Calculated properties

Crystal  System  Theory  Remark  Isotropic hyperfine parameter a for zirconium-91 [MHz]
monoclinic ZrO2  Nb_Zr–F_i complex, charge +1, spin 1/2, about C1 symmetry, nucleus: Zr with 7 O at 2.05 to 2.28 Å, 3.03 Å from the atom with the most spin  DFT-HSE06  a lower, rearranged state exists; the isotropic part is numerically unsure by about 3 MHz; the isotropic part lacks core polarization  4.53